Q: What does r²SCAN give for La2CoPtN in P4/mmm?
A: The plasma frequency is 3.47 eV, the rms electron group velocity at EF is 5.31 ×10⁵ m/s, the ρ0 × λ is 22.4 ×10⁻¹⁶ Ω m², the lowest free-carrier plasma energy is 3.16 eV, the ωp,max is 4.02 eV and the ρ × λ (best axis) is 17.2 ×10⁻¹⁶ Ω m².

Task: estimate the r²SCAN result for monoclinic ScSe2 in C2/m, no. 12.
Answer: volume per atom 23.2 Å^3/atom

Q: What does r2SCAN shifted to the HSE06 gap give for triclinic Dy2CuGe4O12 in P-1, no. 2 (remark: 4f levels left out)?
A: The direct absorption onset at α = 1 μm⁻¹ is 5.33 eV, the computed offset of the absorption onset above the band gap is 1.04 eV, the direct absorption onset at α = 10 μm⁻¹ is 5.88 eV, the direct absorption coefficient at 589 nm is 0.00 per μm and the η_max of an ideal 0.5 μm thick solar cell (direct transitions only) is 0.0 %.

Q: What does r²SCAN give for monoclinic Ba3Mg7In2 in P2/m, no. 10?
A: The interband imaginary permittivity ε″ at 3 eV is 8.4 and the interband imaginary permittivity ε″ at 5 eV is 2.5.

Task: estimate the r²SCAN result for monoclinic Pb2TcF8 in C2/m, no. 12.
Answer: energy above the convex hull 0.0 meV per atom, cohesive energy 4.27 eV atom⁻¹, density 6.12 g/cm³ and E_form (SOC) -2.477 eV atom⁻¹

Q: What does r2SCAN + spin-orbit coupling give for orthorhombic Sr5Sb4 in Cmce, no. 64?
A: The valence-band spin splitting Δv is 0.00 meV, the α (VB spin splitting) is 0.00 eV Å, the conduction-electron spin splitting is 0.00 meV and the conduction band spin splitting parameter αc is 0.00 eV Å.

Task: estimate the r2SCAN+rVV10 result for Sr5Si2As6 in Pbam.
Answer: energy above the convex hull 49 meV per atom, cohesive energy 3.96 eV atom⁻¹ and density 4.51 g/cm³

Q: What does r²SCAN give for hexagonal ScRh6P4 in P-6, no. 174?
A: The interband imaginary permittivity ε″ at 3 eV is 16 and the interband imaginary permittivity ε″ at 5 eV is 10.

Task: estimate the r²SCAN result for orthorhombic CaRhSn2 in Cmcm, no. 63.
Answer: C44 44.2 GPa, C55 67.8 GPa and C66 34.9 GPa

Task: estimate the r2SCAN+rVV10 result for monoclinic AsN in C2/m, no. 12.
Answer: energy above the convex hull 24 meV per atom, cohesive energy 3.93 eV atom⁻¹ and density 3.13 g/cm³

Q: What does r2SCAN+rVV10 give for tetragonal GaSiTe4 in I-4, no. 82?
A: The n(Te 5p) per atom summed over filled states is 4.2 and the band center ε_5p − EF of occupied Te states is -2.33 eV.

Q: What does r2SCAN+rVV10 give for cubic Cs2KTlCl6 in Fm-3m, no. 225?
A: The splitting of the top two valence bands is 0.00 eV.